First-principles data

r²SCAN predicts that a complex of the hydrogen interstitial and interstitial oxygen in cubic In2O3 (q = +1) (remark: such values missed their lab check, which had only other elements) has an In 3d E_B(defective) − E_B(pristine) in the initial-state picture for an atom 2.1 Å from the defect centre of 0.70 eV, an In 3d E_B(defective) − E_B(pristine) in the initial-state picture for an atom 2.6 Å from the defect centre of 0.24 eV, an In 3d E_B(defective) − E_B(pristine) in the initial-state picture for an atom 2.8 Å from the defect centre of 0.61 eV, an In 3d E_B(defective) − E_B(pristine) in the initial-state picture for an atom 3.4 Å from the defect centre of 0.40 eV, an In 3d E_B(defective) − E_B(pristine) in the initial-state picture for an atom 3.5 Å from the defect centre of 0.42 eV and an In 3d E_B(defective) − E_B(pristine) in the initial-state picture for an atom 3.9 Å from the defect centre of 0.57 eV.